{"compound": "α-cristobalite SiO₂(101) with a single-silanol density of 4.9 nm⁻²", "system": "band of the symmetric N-C stretch of CH3 bonded to N (3 modes per cell) at the reacting site after the step Ge-O-H* + Hf(NMe2)4 → Ge-O-Hf(NMe2)3* + HNMe2 (earlier: GeCl4 binds at O-H and loses Cl as HCl, then H2O replaces the grafted group's Cl with OH, releasing HCl (three times)), computational cell 1.6 nm² in area", "method": "GGA-PBEsol", "remark": "not checked against measurements; the product may have lower forms; rough, from few k-points", "IR intensity per cell summed over both in-plane directions [km/mol]": 400}
{"compound": "a-InGaZnO₄ (6.9 OH/nm²)", "system": "band of the antisymmetric C-H stretch of CH3 bonded to Ga (2 modes per cell) at the reacting site after the step O-GaMe2* + H2O → O-GaMe(OH)* + CH4 (earlier: GaMe3 binds at O-H and loses Me as CH4), computational cell 1.2 nm² in area", "method": "GGA-PBEsol", "remark": "not checked against measurements; one small patch, and a learned potential made the glass; the product may have lower forms", "integrated IR absorption intensity per cell, polarised along the surface normal [km/mol]": 0.2}
{"compound": "Mo(110)-(2×1)-O with O in threefold hollows at half-monolayer coverage", "system": "band of the O-H stretch of OH bonded to three Mo (one mode per cell) at the reacting site after the step H2O → OH* + H* (H2O dissociates at a bond to H), computational cell 1.1 nm² in area", "method": "rev-vdW-DF2", "remark": "not checked against measurements; the product may have lower forms", "integrated IR absorption intensity per cell, polarised along the surface normal [km/mol]": 32}
{"compound": "clean Rh(111)", "system": "band of the rock of CH3 bonded to C (mixed with the twist of CH2 bonded to C and two Rh; scissor of CH2 bonded to C and two Rh; the highest in wavenumber of 3 such; one mode per cell) at the reacting site before the step Et* + H* → C2H6 (earlier: C2H6 dissociates at a bond to H), computational cell 1.0 nm² in area", "method": "rev-vdW-DF2", "remark": "not checked against measurements", "integrated IR absorption intensity per cell, polarised along the surface normal [km/mol]": 0.3}
{"compound": "Ru(0001), with a quarter layer of O in hcp hollows (2×2)", "system": "band of the C-C stretch of CH bonded to two C and Pt (mixed with the bend of CH bonded to two C and Pt; the 2nd highest in wavenumber of 4 such; one mode per cell) at the reacting site after the step Pt(MeCp)Me3 → C9H15Pt* + H* (Pt(MeCp)Me3 dissociates at a C-H bond of the ring's methyl), computational cell 1.0 nm² in area", "method": "rev-vdW-DF2", "remark": "not checked against measurements; the product may have lower forms", "integrated IR absorption intensity per cell, polarised along the surface normal [km/mol]": 1.4}
{"compound": "clean Si(001)-2×1", "system": "band of the wag of BH2 bonded to C and Si (one mode per cell) at the reacting site after the step BH3(g) → BH2* + H* (at the two atoms of one dimer (bare Si and bare C)), 2.4 nm² cell", "method": "r2SCAN+rVV10", "remark": "not checked against measurements; the product may have lower forms", "integrated IR absorption intensity per cell, polarised along the surface normal [km/mol]": 3.2}
{"compound": "β-Si₃N₄(0001) surface terminated with 6.0 NH₂ and 6.0 NH per nm²", "system": "band of the symmetric N-H stretch of weakly hydrogen-bonded NH2 bonded to Hf and Si (one mode per cell) at the reacting site before the step N-HfCl3* + N2H4 → N-HfCl2(NHNH2)* + HCl (earlier: HfCl4 binds at N-H and loses Cl as HCl), computational cell 1.5 nm² in area", "method": "rev-vdW-DF2", "remark": "not checked against measurements", "integrated IR absorption intensity per cell, polarised along the surface normal [km/mol]": 0.1}
{"compound": "bare buckled-dimer Ge(100)-p(2×2) surface", "system": "band of the antisymmetric deformation of CH3 bonded to N (mixed with the antisymmetric deformation of CH3 bonded to C; scissor of CH2 bonded to C and N; 7 modes per cell) at the reacting site after the step Hf(NEtMe)4 → Hf(NEtMe)3* + NEtMe*, computational cell 1.3 nm² in area", "method": "GGA-PBEsol", "remark": "not checked against measurements; another conformer than in r2SCAN+rVV10; the product may have lower forms; rough, from few k-points", "IR intensity per cell summed over both in-plane directions [km/mol]": 170}